| Formula | Space group | Functional | Formation enthalpy [eV per atom] | observed |
|---|---|---|---|---|
| C16H30Cl4N4O2U | P-1 | r2SCAN+rVV10 | -0.4 | - |
| Li4MnPu3Se8 | R-3m | r²SCAN | -1.6 | - |
| Y5Sc5Si6 | Amm2 | r²SCAN | -0.8 | - |
| Y3Au7Ge4 | C2/m | r²SCAN | -0.6 | - |
| C8H6Br2N2S | Pca2_1 | r2SCAN+rVV10 | 0.1 | - |
| Ba4BiTe2 | I4_1/amd | r2SCAN+rVV10 | -1.5 | - |
| TlCu2TeSe | I4mm | r²SCAN | -0.3 | - |
| Na3Cd2AuO6 | C2/m | r²SCAN | -1.2 | - |
| C7H14CuN4S2 | P21 | r2SCAN+rVV10 | -0.1 | - |
| Ba4TaAs4 | P4_2/nmc | r2SCAN+rVV10 | -1.2 | - |
| K5IO6 | C2/m | r²SCAN | -1.4 | - |
| MgCo6AsP3 | Amm2 | r²SCAN | -0.5 | - |
| ZrIrSi | Pnma | r²SCAN | -1.2 | - |
| C18H11IN2O | P-1 | r2SCAN+rVV10 | 0.0 | - |
| LaNiPdGe2 | P4/nmm | r²SCAN | -0.8 | - |
| CuSeF | Pmn21 | r²SCAN | -0.8 | - |
| Sr2BiInO6 | Pn-3 | r²SCAN | -2.1 | - |
| ordered CaMg1.5Cd0.5 | P6_3/mmc | r²SCAN | -0.2 | - |
| ZrPdPtIn | F-43m | r²SCAN | -0.9 | - |
| Sr2YbCu2O4Cl2 | I4/mmm | r²SCAN | -2.3 | - |
| lammerite (Cu3(AsO4)2) | P21/c | r²SCAN | -1.1 | formation enthalpy = -1522.6 kJ/mol, or -1.2139 eV/atom (298 K) |
| HfFeCoGa | F-43m | r²SCAN | -0.3 | - |
| RbCePdTe3 | P2_1/m | r2SCAN+rVV10 | -1.1 | - |
| Sc2ZrAu6 | C2/m | r²SCAN | -0.7 | - |
| RbPtGe2 | Cmcm | r²SCAN | -0.4 | - |
| KLuP2O7 | P21/c | r²SCAN | -2.9 | - |
| ScCo3Al2 | P-3m1 | r²SCAN | -0.4 | - |
| Ba5Pd6 | Cmmm | r²SCAN | -0.6 | - |
| Ba3Al2Si4 | C2/m | r²SCAN | -0.5 | - |
| NaCoCrSe3 | P2_1/m | r²SCAN | -0.8 | - |
| CaAl12O19 | P6_3mc | r²SCAN | -3.3 | CaAl12O19 (hibonite, P63/mmc): formation enthalpy = -10700 kJ/mol (298 K) |
| HfIn | C2/m | r²SCAN | -0.2 | - |